Computed values

r²SCAN predicts that HfCrSi in #62 has an a of 6.689 Å, a b lattice parameter of 3.429 Å and a lattice parameter c of 7.836 Å. r²SCAN gives an Ir dopant on a Co site (Ir_Co) (site 1 of 4) in Fe6Co4PtNi in #99 (12.5% Ir doping) an a of 2.818 Å, a lattice parameter c of 18.28 Å, a mean dopant–neighbour distance over the 8 closest atoms of 2.526 Å and a change in cell volume per atom of 1.904 %. r²SCAN gives Zn substituting for Mg in MgIn2SnAs4 in I-42m (1 in 4) an a of 6.074 Å, a lattice parameter c of 12.04 Å, a mean dopant–neighbour distance over the 4 closest atoms of 2.506 Å and a change in cell volume per atom of -1.062 %. In the lab, Hf5CuSb3 (P63/mcm) shows a = 8.476, c = 5.724 Å (Hf5Sn3Cu type). r²SCAN predicts that Hf5CuSb3 in #193 has an a of 8.533 Å and a lattice parameter c of 5.723 Å.